At the HSE06 with spin-orbit coupling where it matters, over all directions level, TlAgO2 (R-3m) shows an average electron effective mass of 0.24 m₀.
At the HSE06 level, Li<sub>2</sub>Mn<sub>3</sub>I<sub>8</sub> (R-3m, No. 166) shows a calculated minimum direct band gap of 3.69 eV.
At the r2SCAN+rVV10 level, YPdSn (Pnma, No. 62) shows a total magnetic moment per atom of 0.00 μB/atom.
At the HSE06 level, Sn<sub>2</sub>MoO<sub>6</sub> (P4<sub>2</sub>/mnm, No. 136) shows a calculated minimum direct band gap of 1.91 eV and a calculated band-gap energy (incl. SOC) of 1.91 eV.
According to r²SCAN, the Ni<sub>4</sub>SnGe<sub>3</sub>(10-2) surface (P2<sub>1</sub>/m, No. 11) (spin-unpolarized) has a surface formation energy of 1.39 J m⁻².
According to r²SCAN, Rh<sub>7</sub>Bi<sub>4</sub>S<sub>4</sub> (C2/m, No. 12) has a B<sub>0</sub> of 123 GPa.
According to HSEsol, Zn<sub>8</sub>GaSi<sub>7</sub>Sb<sub>16</sub> (I-4, No. 82) has a total magnetic moment per atom of 0.00 μB/atom.
According to r²SCAN, Ta<sub>4</sub>NiGe (P4/mcc, No. 124) has a shear modulus G of 128 GPa and an elastic modulus of 323 GPa.
According to RPBE, the HfTi<sub>3</sub>N<sub>2</sub>(010) surface (Amm2, No. 38) has an O adsorption energy (RPBE) of -2.91 eV, a C adsorption energy (RPBE) of 1.77 eV and a carbon adsorption energy minus oxygen adsorption energy calculated with the RPBE functional of 4.68 eV.
According to r²SCAN, the (01-2) surface of Zn8Ge4Si4AsP15 (P1) has a surface formation energy of 0.92 J m⁻².
According to r²SCAN, GeSi<sub>15</sub>F<sub>64</sub> (P-43m, No. 215) has a mean atomic volume of 15.4 Å^3/atom.
According to the study of adsorption in HSE06+D4 (starting from r2SCAN's structures), the CuGePS(11-20) surface (R3m, No. 160) has an energy change on hydrogen adsorption using the HSE06 hybrid functional with Grimme's D4 dispersion of -0.20 eV.
According to r²SCAN, UMnZn2 (P21/m) has a total magnetic moment per atom of 0.07 μB/atom.
At the HSE06 level, BaGa<sub>4</sub>O<sub>7</sub> (C2/c, No. 15) shows a calculated minimum direct band gap of 4.25 eV.
According to r2SCAN+rVV10, Mg<sub>3</sub>ZnTe<sub>4</sub> (Pmm2, No. 25) has a heat of formation of -0.89 eV per atom.
According to r2SCAN+U+rVV10, Ca<sub>3</sub>CoMnO<sub>6</sub> (C2/c, No. 15) has a site magnetic moment (max.) of 2.56 μB, a net magnetization of 0.00 T and an energy advantage of parallel spin alignment over the best alternative arrangement of -7 meV per magnetic atom.